1. orthorhombic N5Ta3, Co_Ta, 4c Wyckoff site, 6 N neighbors, mean distance 2.08 Å: r²SCAN net atomic charge of Co from Bader analysis, defect charge state +3 1.23 e, net atomic charge of Co from Bader analysis, defect charge state +2 1.15 e, net atomic charge of Co from Bader analysis, defect charge state -3 1.28 e